Computed values

Sr$_2$Sn$_4$Sb$_3$As in Cm, monoclinic
functional: r2SCAN
density ρ: 5.727 g/cm^3
average nearest-neighbor distance: 2.966 Å
cell parameter a: 18.71 Å
cell length b: 4.443 Å
c: 7.680 Å
lattice angle β of the conventional cell: 97.96 °

PInO$_3$ in Cmc2$_1$, orthorhombic
functional: r2SCAN
density ρ: 4.799 g/cm^3
average nearest-neighbor distance: 1.665 Å
cell parameter a: 5.345 Å
cell length b: 7.407 Å
c: 6.775 Å
mean distance d$_{avg}$ of the 5 nearest atoms from the P site: 2.069 Å

Ge$_2$TeSe in Pm, monoclinic
functional: PBEsol
density ρ: 5.973 g/cm^3
average nearest-neighbor distance: 2.673 Å
mean Te–neighbor distance (6 nearest neighbors): 2.917 Å
mean Se–neighbor distance (6 nearest neighbors): 2.912 Å

In$_2$GaAl$_2$P$_3$Sb$_2$ in Cm, monoclinic
functional: HSE06
density ρ: 4.472 g/cm^3
average nearest-neighbor distance: 2.470 Å
cell parameter a: 21.74 Å
cell length b: 4.156 Å
c: 5.884 Å
lattice angle β of the conventional cell: 105.5 °

Na$_3$Sr$_3$Zn$_3$Bi$_2$As in Imm2, orthorhombic
functional: r2SCAN
density ρ: 5.038 g/cm^3
average nearest-neighbor distance: 3.201 Å
cell parameter a: 5.383 Å
cell length b: 16.28 Å
c: 7.680 Å
mean Bi–neighbor distance (8 nearest neighbors): 3.385 Å

MoPt$_3$ in P6$_3$/mmc, hexagonal
functional: r2SCAN
density ρ: 18.55 g/cm^3
average nearest-neighbor distance: 2.708 Å
cell parameter a: 5.527 Å
c: 4.610 Å
mean distance d$_{avg}$ of the 12 nearest atoms from the Pt site: 2.788 Å

BaNi$_2$Ti$_2$O$_7$ in I4/mmm, tetragonal
functional: r2SCAN
remark: not the ground state
density ρ: 5.744 g/cm^3
average nearest-neighbor distance: 2.056 Å
cell parameter a: 4.025 Å
c: 16.50 Å
mean distance d$_{avg}$ of the 6 nearest atoms from the Ti site: 1.992 Å

Li2GeSeTe in P21/m
functional: r2SCAN
density ρ: 4.108 g/cm^3
average nearest-neighbor distance: 2.570 Å
cell parameter a: 6.067 Å
cell length b: 4.007 Å
lattice angle β of the conventional cell: 103.2 °
mean first-shell distance at the Li site: 2.782 Å

Ag$_2$PbSiTe$_4$ in I$\bar{4}$2m, tetragonal
functional: r2SCAN
density ρ: 5.926 g/cm^3
average nearest-neighbor distance: 2.679 Å
cell parameter a: 6.786 Å
c: 11.70 Å
mean distance d$_{avg}$ of the 4 nearest atoms from the Pb site: 3.185 Å

Zr$_4$N$_4$At$_3$Br in Fmm2, orthorhombic
functional: r2SCAN+D3(BJ)
density ρ: 6.338 g/cm^3
average nearest-neighbor distance: 2.423 Å
cell parameter a: 7.492 Å
cell length b: 8.202 Å
c: 19.29 Å
mean distance d$_{avg}$ of the 4 nearest atoms from the Zr site: 2.154 Å

TaHf$_2$S$_2$Se$_4$ in P3m1, trigonal
functional: r2SCAN+rVV10
density ρ: 7.303 g/cm^3
average nearest-neighbor distance: 2.587 Å
cell parameter a: 3.626 Å
c: 18.33 Å
mean distance d$_{avg}$ of the 6 nearest atoms from the Hf site: 2.617 Å

BaScGaTe$_4$ in P$\bar{4}$2m, tetragonal
functional: r2SCAN
density ρ: 4.845 g/cm^3
average nearest-neighbor distance: 2.808 Å
cell parameter a: 8.703 Å
c: 6.898 Å
mean distance d$_{avg}$ of the 4 nearest atoms from the Sc site: 2.795 Å

half-Heusler TiNiSi
functional: PBEsol
density ρ: 5.327 g/cm^3
average nearest-neighbor distance: 2.389 Å
cell parameter a: 5.517 Å
mean distance d$_{avg}$ of the 4 nearest atoms from the Si site: 2.389 Å

RuSn4P4 in P1
functional: r2SCAN
density ρ: 5.836 g/cm^3
average nearest-neighbor distance: 2.482 Å
cell parameter a: 5.439 Å
cell length b: 6.162 Å
c: 6.767 Å
mean distance d$_{avg}$ of the 4 nearest atoms from the Sn site: 2.590 Å

Mg$_3$Pd$_4$Zn$_2$ in P$\bar{3}$m1, trigonal
functional: r2SCAN
density ρ: 7.637 g/cm^3
average nearest-neighbor distance: 2.646 Å
cell parameter a: 4.375 Å
c: 8.256 Å
mean distance d$_{avg}$ of the 7 nearest atoms from the Zn site: 2.676 Å

La$_2$Se$_3$ in R$\bar{3}$c, rhombohedral
functional: r2SCAN
density ρ: 5.075 g/cm^3
average nearest-neighbor distance: 2.985 Å
cell parameter a: 7.641 Å
c: 19.98 Å
mean distance d$_{avg}$ of the 4 nearest atoms from the Se site: 3.022 Å
expt.: La2Se3 (cubic, I-43d): density 6.15 g/cm³